First-principles data

According to DFT (LDA), NbS₂ in R3m, rhombohedral has a DOS within ~0.4 eV of EF of 0.558 states/eV per atom.
At the PBEsol+DMFT level, Ta₂RhAuCo₂Cd₂ in P-4m2, tetragonal (superlattice, 1/1 stacking) shows a largest persistent d-electron local moment in the paramagnet of 0.629 μB, a maximum equal-time d-shell moment of 1.503 μB and a quasiparticle mass enhancement factor m*/mb of 1.636.